Relaxed structures from a DFT study of Sn on Ga's site at the Ga core of the 90° Shockley partial in GaAs (F-43m)

They can include metastable forms and reference structures, such as a clean host or a free molecule. Learned potentials proposed many of the starting structures, and made any amorphous part.

The defect in the dipole's cell (As288Ga287Sn, charge +2, net moment 1 μB), relaxed in r2SCAN:
576
Lattice="19.6274 -19.6999 0.0151 21.968 19.6999 -0.0305 0 0 16.0337" pbc="T T T"
As 20.426 -16.826 0.011
Ga 22.712 -15.992 0.012
As 15.679 -13.535 0.011
As 22.617 -13.537 0.009
Ga 17.999 -12.712 0.012
As 10.979 -10.26 0.021
As 17.968 -10.251 0.008
Ga 20.287 -9.435 0.005
As 20.323 -6.975 0.004
As 27.199 -6.985 -0.001
Ga 15.704 -6.154 0.001
Ga 22.64 -6.151 0.001
Ga 29.504 -6.198 0.018
Ga 8.587 -6.143 0.017
As 8.487 -3.684 0.017
As 22.763 -3.69 -0.003
As 29.562 -3.742 0.012
Ga 3.805 -2.868 0.015
Ga 18.199 -2.873 -0.001
As 18.549 -0.428 -0.004
Ga 1.101 0.417 0.022
As 35.445 2.824 0.004
As 21.147 2.874 -0.006
Ga 23.479 3.711 -0.008
Ga 37.756 3.708 -0.011
Ga 16.669 3.77 -0.002
As 30.601 6.102 0.03
As 16.717 6.198 0.004
As 23.584 6.164 -0.004
Ga 19.015 7 -0.004
Ga 25.914 6.974 0.001
Ga 32.938 6.95 0
As 12.132 9.419 -0.013
As 19.026 9.443 0.002
As 25.945 9.434 -0.002
Ga 14.43 10.211 0.025
Ga 21.324 10.268 -0.007
Ga 28.27 10.25 0.01
As 21.281 12.721 -0.01
As 28.239 12.715 -0.006
Ga 16.689 13.466 -0.01
Ga 23.583 13.542 -0.012
As 23.472 15.997 -0.021
Ga 18.85 16.799 -0.02
As 3.446 -0.417 0.079
Ga 7.851 0.417 0.053
Ga 30.587 3.617 0.084
As 14.404 12.647 0.068
Ga 31.873 -3.016 0.216
Ga 14.089 0.647 0.218
As 32.431 -0.627 0.725
Sn 11.662 0.599 1.296
As 34.724 -0.618 1.741
Ga 12.174 -6.076 1.945
As 12.239 -3.582 1.856
As 28.788 -0.475 1.946
Ga 24.334 0.429 1.93
As 10.95 3.052 1.909
Ga 8.689 7.023 1.944
As 16.982 -16.818 2.013
Ga 19.284 -15.985 2.017
As 19.168 -13.533 2.014
As 26.037 -13.499 1.991
Ga 14.47 -12.751 2.017
Ga 21.471 -12.712 2.011
As 14.466 -10.268 2.01
As 21.437 -10.258 2.007
As 28.302 -10.25 1.988
Ga 30.612 -9.502 2
Ga 9.816 -9.404 2.03
Ga 16.8 -9.441 2.014
Ga 23.736 -9.429 2.007
As 30.604 -7.078 2.007
As 16.842 -6.971 2.018
As 23.767 -6.978 2.004
As 9.825 -6.909 2.016
Ga 19.179 -6.157 2.01
Ga 26.071 -6.171 2
As 5.021 -3.675 2.027
As 19.31 -3.695 2.014
As 26.164 -3.715 1.996
Ga 35.106 -3.037 2.008
Ga 21.648 -2.858 2
Ga 28.469 -2.932 2.012
Ga 14.687 -2.832 1.977
As 21.98 -0.41 1.98
Ga 17.536 0.422 2.027
Ga 39.276 0.43 1.975
As 4.23 2.873 2
As 17.727 2.876 2.003
As 24.639 2.875 1.986
Ga 34.155 3.57 2.008
Ga 20.034 3.708 2.002
Ga 27.012 3.67 1.997
Ga 6.474 3.766 1.963
Ga 13.236 3.855 1.978
As 27.088 6.138 2
As 34.1 6.07 1.995
As 20.132 6.159 2.001
As 13.276 6.263 2.001
Ga 29.437 6.938 2.041
Ga 15.586 7.001 2.009
Ga 22.442 6.992 2.001
As 15.585 9.43 2.025
As 22.473 9.448 2
As 29.461 9.426 2.014
Ga 17.876 10.248 2.007
Ga 24.788 10.27 2.001
As 17.834 12.692 2.007
As 24.76 12.731 1.996
Ga 20.119 13.526 1.996
Ga 27.076 13.563 2.001
As 20.007 15.978 1.984
Ga 22.286 16.817 1.982
As 21.967 19.273 1.992
Ga 32.89 -6.301 2.115
Ga 7.337 -2.805 2.062
As 15.244 -0.416 2.069
Ga 4.636 0.426 2.068
As 31.708 2.77 2.137
As 32.854 -3.871 2.24
As 7.026 -0.348 2.203
Ga 31.033 0.396 2.453
As 11.803 -0.422 3.752
Ga 11.164 -2.823 3.923
As 38.076 -0.431 3.915
Ga 27.647 0.406 3.902
Ga 35.692 0.414 3.879
As 9.839 6.259 3.945
As 20.439 -16.824 4.021
Ga 22.725 -15.99 4.023
As 15.675 -13.546 4.016
As 22.615 -13.542 4.016
Ga 17.997 -12.72 4.015
Ga 24.901 -12.713 4.01
As 10.981 -10.269 4.027
As 17.97 -10.261 4.013
As 24.861 -10.27 4.008
Ga 27.155 -9.472 3.998
Ga 13.304 -9.401 4.005
Ga 20.288 -9.442 4.011
As 20.327 -6.984 4.01
As 27.156 -7.041 4.004
As 13.325 -6.909 3.983
Ga 29.465 -6.332 4.011
Ga 22.64 -6.153 4.006
Ga 15.681 -6.123 4.018
Ga 8.667 -6.026 4.027
As 29.458 -3.918 4
As 36.237 -3.768 4.032
As 15.783 -3.651 4.027
As 22.76 -3.698 4.002
As 8.686 -3.512 4.031
Ga 3.786 -2.879 4.021
Ga 18.17 -2.856 4.015
Ga 25.075 -2.874 3.998
As 3.462 -0.421 4.034
As 25.347 -0.421 3.972
Ga 1.134 0.424 4.004
Ga 14.104 0.42 4.048
Ga 20.891 0.426 4.018
As 28.149 2.828 4.024
As 14.293 2.884 3.959
As 21.158 2.875 4.003
As 35.416 2.855 3.996
As 7.554 2.997 3.994
Ga 16.595 3.7 3.997
Ga 23.493 3.707 3.995
Ga 37.753 3.697 3.979
Ga 9.812 3.841 3.974
As 16.686 6.148 4.01
As 23.597 6.167 4
Ga 32.94 6.937 4.009
Ga 12.134 7.032 4.003
Ga 18.989 6.969 4.004
Ga 25.929 6.987 4.001
As 19.014 9.418 4.006
As 12.128 9.453 4.009
As 25.969 9.456 4.001
Ga 14.44 10.2 4.038
Ga 21.312 10.254 4.005
Ga 28.3 10.293 4.01
As 21.274 12.708 4
As 28.302 12.778 4
Ga 16.689 13.483 4.019
Ga 23.575 13.533 3.997
As 23.458 15.987 3.988
Ga 18.852 16.818 3.981
As 18.541 -0.413 4.068
Ga 30.571 3.609 4.133
As 30.596 6.094 4.073
As 14.423 12.626 4.079
Ga 31.668 -3.044 4.243
Ga 8.055 0.612 4.28
As 31.153 -0.64 4.771
Ga 10.289 0.635 5.327
As 28.85 -0.624 5.76
As 34.777 -0.482 5.926
Ga 39.249 0.419 5.928
As 10.936 2.94 5.915
As 16.959 -16.826 6.017
Ga 19.269 -15.996 6.022
As 19.158 -13.541 6.023
As 26.04 -13.495 6.027
Ga 14.507 -12.708 6.019
Ga 21.463 -12.721 6.021
As 21.429 -10.267 6.018
As 14.484 -10.24 6.007
As 28.305 -10.248 6.004
Ga 30.608 -9.477 6.031
Ga 9.816 -9.407 6.031
Ga 16.814 -9.43 6.015
Ga 23.728 -9.441 6.011
As 30.602 -7.05 6.038
As 16.853 -6.968 6.009
As 23.754 -6.992 6.012
As 9.827 -6.913 6.029
Ga 19.187 -6.157 6.012
Ga 26.058 -6.201 6.01
Ga 12.174 -6.083 6.011
As 26.126 -3.756 6.01
As 5.002 -3.7 6.017
As 19.317 -3.7 6.009
As 12.233 -3.592 6.01
Ga 28.425 -3.027 5.985
Ga 21.655 -2.864 6.009
Ga 35.079 -2.945 6.018
Ga 7.308 -2.824 6.021
As 21.988 -0.417 6.018
Ga 24.31 0.441 5.997
As 4.229 2.882 6.02
As 17.698 2.87 6.008
As 24.622 2.884 6.007
Ga 13.219 3.744 5.955
Ga 20.023 3.697 6.003
Ga 26.979 3.699 6.001
Ga 34.235 3.687 6.038
Ga 6.484 3.769 6.024
As 34.154 6.149 6.012
As 13.256 6.181 5.99
As 20.125 6.152 6.008
As 27.077 6.159 6.013
Ga 8.698 7.02 5.97
Ga 15.558 6.97 6.014
Ga 22.439 6.98 6.004
Ga 29.421 6.968 6.049
As 15.575 9.407 6.038
As 22.47 9.437 6.006
As 29.455 9.445 6.023
Ga 17.871 10.225 6.011
Ga 24.786 10.257 6.005
As 17.84 12.668 6.01
As 24.753 12.717 6
Ga 20.118 13.53 6.002
Ga 27.068 13.543 5.999
As 20.007 15.987 5.99
Ga 22.288 16.825 5.991
As 21.976 19.284 5.967
Ga 32.898 -6.289 6.093
Ga 14.642 -2.813 6.053
As 6.79 -0.404 6.115
Ga 4.489 0.427 6.072
Ga 17.367 0.428 6.062
As 32.867 -3.857 6.172
As 14.966 -0.356 6.179
As 31.908 2.822 6.152
Ga 32.551 0.441 6.46
As 10.281 -0.388 7.657
Ga 10.836 -2.805 7.924
As 25.509 -0.421 7.937
Ga 27.903 0.418 7.896
Ga 35.93 0.389 7.881
Ga 9.863 3.794 7.93
As 20.428 -16.825 8.029
Ga 22.715 -15.99 8.032
As 15.679 -13.535 8.027
As 22.619 -13.535 8.026
Ga 17.998 -12.712 8.028
Ga 24.897 -12.672 8.018
As 10.979 -10.26 8.039
As 17.968 -10.252 8.024
As 24.875 -10.231 8.017
Ga 13.313 -9.431 8.016
Ga 20.287 -9.436 8.022
Ga 27.177 -9.43 8.008
As 13.355 -6.957 7.994
As 20.324 -6.977 8.021
As 27.2 -6.985 8.017
Ga 15.702 -6.154 8.018
Ga 22.641 -6.153 8.018
Ga 29.504 -6.198 8.035
Ga 8.601 -6.124 8.034
As 36.228 -3.795 8.005
As 8.513 -3.657 8.036
As 15.829 -3.693 8.014
As 22.764 -3.693 8.016
As 29.562 -3.743 8.029
Ga 3.809 -2.868 8.033
Ga 18.192 -2.876 8.017
Ga 25.085 -2.862 8.009
As 18.535 -0.43 8.017
As 38.226 -0.439 7.965
Ga 1.103 0.418 8.037
Ga 20.862 0.427 8.002
As 35.445 2.823 8.02
As 7.624 2.899 8.007
As 21.143 2.873 8.01
As 28.186 2.856 7.982
As 14.322 3.02 8.005
Ga 16.639 3.747 8.01
Ga 23.478 3.712 8.009
Ga 37.755 3.708 8.005
As 30.601 6.102 8.047
As 9.838 6.219 7.965
As 16.701 6.182 8.019
As 23.584 6.166 8.013
Ga 12.135 6.993 7.994
Ga 19.002 6.99 8.013
Ga 25.915 6.978 8.018
Ga 32.938 6.951 8.017
As 12.133 9.418 8.004
As 19.021 9.435 8.018
As 25.949 9.439 8.015
Ga 14.43 10.21 8.043
Ga 21.32 10.263 8.01
Ga 28.275 10.259 8.027
As 21.28 12.718 8.007
As 28.25 12.727 8.012
Ga 16.689 13.465 8.007
Ga 23.583 13.542 8.005
As 23.474 15.997 7.996
Ga 18.849 16.798 7.996
As 3.451 -0.417 8.095
Ga 7.937 0.439 8.095
Ga 30.588 3.617 8.102
As 14.404 12.646 8.085
Ga 31.873 -3.016 8.233
Ga 13.949 0.631 8.224
As 32.431 -0.627 8.742
Ga 11.561 0.633 9.454
As 34.724 -0.619 9.758
As 12.233 -3.594 9.88
Ga 24.334 0.429 9.946
As 10.956 2.963 9.931
As 16.98 -16.818 10.029
Ga 19.282 -15.984 10.033
As 19.167 -13.533 10.029
As 26.039 -13.496 10.008
Ga 14.471 -12.753 10.033
Ga 21.47 -12.712 10.027
As 14.467 -10.27 10.027
As 21.436 -10.258 10.024
As 28.303 -10.251 10.006
Ga 30.612 -9.503 10.018
Ga 9.814 -9.403 10.047
Ga 16.8 -9.442 10.031
Ga 23.736 -9.43 10.023
As 30.605 -7.078 10.024
As 16.842 -6.972 10.034
As 23.767 -6.979 10.021
As 9.824 -6.908 10.035
Ga 19.179 -6.159 10.027
Ga 26.071 -6.171 10.017
Ga 12.173 -6.082 9.964
As 5.026 -3.671 10.044
As 19.307 -3.697 10.03
As 26.166 -3.716 10.013
Ga 35.106 -3.037 10.025
Ga 21.646 -2.86 10.016
Ga 28.47 -2.932 10.029
Ga 14.663 -2.844 9.993
As 28.791 -0.476 9.964
As 21.977 -0.412 9.996
Ga 17.477 0.431 10.021
Ga 39.271 0.43 9.987
As 4.233 2.875 10.019
As 17.709 2.877 10.017
As 24.638 2.874 10.002
Ga 34.155 3.569 10.025
Ga 20.025 3.706 10.014
Ga 27.012 3.67 10.013
Ga 6.478 3.77 9.986
Ga 13.208 3.838 10.007
As 27.088 6.139 10.016
As 34.101 6.069 10.012
As 13.267 6.249 10.02
As 20.127 6.157 10.017
Ga 8.694 7.021 9.964
Ga 15.576 6.99 10.027
Ga 22.438 6.99 10.017
As 15.581 9.422 10.042
As 22.472 9.446 10.017
As 29.461 9.427 10.031
Ga 17.872 10.242 10.024
Ga 24.788 10.271 10.017
As 17.832 12.688 10.023
As 24.762 12.732 10.012
Ga 20.117 13.523 10.012
Ga 27.079 13.566 10.018
As 20.005 15.976 10
Ga 22.283 16.815 9.997
As 21.959 19.271 10
Ga 32.89 -6.301 10.132
Ga 7.344 -2.797 10.078
As 15.156 -0.414 10.076
Ga 4.641 0.43 10.079
Ga 29.437 6.939 10.057
As 7.037 -0.34 10.212
As 31.709 2.77 10.154
As 32.854 -3.872 10.257
Ga 31.035 0.396 10.471
As 11.788 -0.394 11.71
Ga 11.166 -2.792 11.935
As 38.077 -0.431 11.931
Ga 27.647 0.406 11.918
Ga 35.692 0.413 11.896
As 20.435 -16.824 12.035
Ga 22.721 -15.989 12.039
As 15.675 -13.547 12.033
As 22.613 -13.541 12.032
Ga 17.996 -12.721 12.032
Ga 24.899 -12.713 12.026
As 10.98 -10.27 12.043
As 17.97 -10.262 12.03
As 24.861 -10.27 12.025
Ga 27.154 -9.471 12.013
Ga 13.304 -9.404 12.023
Ga 20.288 -9.442 12.028
As 20.327 -6.985 12.026
As 27.156 -7.04 12.021
As 13.325 -6.914 12.001
Ga 29.466 -6.332 12.027
Ga 22.64 -6.154 12.023
Ga 15.68 -6.125 12.033
Ga 8.668 -6.019 12.046
As 29.459 -3.918 12.017
As 36.237 -3.769 12.048
As 15.777 -3.652 12.04
As 22.76 -3.699 12.018
As 8.688 -3.504 12.05
Ga 3.781 -2.879 12.035
Ga 18.162 -2.858 12.028
Ga 25.075 -2.875 12.013
As 3.442 -0.424 12.03
As 25.348 -0.422 11.987
Ga 1.121 0.423 12.009
Ga 20.869 0.426 12.021
As 28.149 2.828 12.04
As 14.293 2.886 11.982
As 21.153 2.874 12.014
As 35.415 2.855 12.013
As 7.562 3.007 12.012
Ga 16.593 3.7 12.021
Ga 23.49 3.706 12.008
Ga 37.753 3.696 11.996
Ga 9.837 3.826 11.972
As 16.684 6.148 12.028
As 9.841 6.249 11.963
As 23.595 6.166 12.015
Ga 32.94 6.936 12.025
Ga 12.132 7.03 12.022
Ga 18.987 6.969 12.022
Ga 25.927 6.987 12.017
As 19.012 9.417 12.023
As 12.128 9.451 12.026
As 25.968 9.456 12.017
Ga 21.311 10.253 12.021
Ga 28.299 10.294 12.027
As 21.272 12.707 12.016
As 28.303 12.78 12.017
Ga 16.689 13.482 12.035
Ga 23.573 13.531 12.013
As 23.455 15.985 12.003
Ga 18.851 16.817 11.997
As 18.507 -0.41 12.063
Ga 14.065 0.43 12.079
Ga 30.571 3.608 12.149
As 30.596 6.094 12.089
Ga 14.439 10.199 12.054
As 14.422 12.625 12.095
Ga 31.668 -3.044 12.26
Ga 8.04 0.619 12.294
As 31.153 -0.64 12.789
Ga 10.285 0.623 13.308
As 28.85 -0.623 13.777
As 34.779 -0.482 13.944
Ga 39.249 0.418 13.945
As 10.941 2.923 13.932
As 16.958 -16.827 14.034
Ga 19.267 -15.996 14.038
As 19.157 -13.542 14.039
As 26.036 -13.496 14.043
Ga 14.508 -12.709 14.037
Ga 21.463 -12.721 14.038
As 21.428 -10.267 14.035
As 14.484 -10.241 14.025
As 28.304 -10.247 14.018
Ga 30.607 -9.477 14.046
Ga 9.815 -9.408 14.047
Ga 16.815 -9.43 14.032
Ga 23.728 -9.441 14.028
As 16.854 -6.967 14.025
As 23.753 -6.992 14.029
As 9.825 -6.915 14.045
Ga 19.187 -6.156 14.027
Ga 26.058 -6.201 14.027
Ga 12.172 -6.082 14.024
As 26.126 -3.756 14.026
As 4.993 -3.705 14.032
As 19.316 -3.698 14.021
As 12.23 -3.588 14.019
Ga 28.425 -3.027 14.002
Ga 21.653 -2.863 14.022
Ga 35.08 -2.945 14.035
Ga 7.294 -2.821 14.031
As 21.978 -0.416 14.022
Ga 24.303 0.441 14.007
As 4.222 2.879 14.032
As 17.706 2.87 14.025
As 24.619 2.884 14.022
Ga 13.225 3.737 13.983
Ga 20.026 3.696 14.019
Ga 26.977 3.698 14.016
Ga 6.477 3.768 14.036
As 34.154 6.148 14.028
As 13.257 6.176 14.009
As 20.127 6.152 14.024
As 27.076 6.158 14.029
Ga 8.694 7.021 13.979
Ga 15.559 6.969 14.034
Ga 22.44 6.98 14.02
As 22.47 9.436 14.022
As 29.454 9.444 14.039
Ga 17.871 10.225 14.028
Ga 24.785 10.255 14.021
As 17.84 12.669 14.027
As 24.749 12.714 14.016
Ga 20.118 13.53 14.018
Ga 27.063 13.539 14.014
As 20.006 15.987 14.006
Ga 22.287 16.825 14.006
As 21.977 19.284 13.982
As 30.603 -7.05 14.055
Ga 32.899 -6.289 14.109
Ga 14.643 -2.815 14.072
As 6.734 -0.405 14.099
Ga 4.452 0.419 14.069
Ga 17.369 0.426 14.077
Ga 34.235 3.686 14.055
Ga 29.42 6.967 14.065
As 15.575 9.406 14.055
As 32.867 -3.857 14.189
As 14.982 -0.362 14.181
As 31.908 2.822 14.169
Ga 32.552 0.441 14.477
As 10.104 -0.471 15.57
Ga 10.807 -2.851 15.927
As 25.503 -0.42 15.95
Ga 27.899 0.418 15.911
Ga 35.933 0.389 15.9
Ga 9.839 3.803 15.915
Ga 24.895 -12.672 16.035
As 24.874 -10.232 16.034
Ga 13.313 -9.429 16.033
Ga 27.176 -9.43 16.023
As 13.355 -6.953 16.009
As 36.229 -3.794 16.022
As 15.836 -3.693 16.029
Ga 25.083 -2.861 16.025
As 38.23 -0.437 15.985
Ga 20.869 0.427 16.015
As 7.613 2.89 16.017
As 28.184 2.856 15.998
As 14.371 3.039 16.022
As 9.833 6.227 15.975
Ga 12.135 6.993 16.008
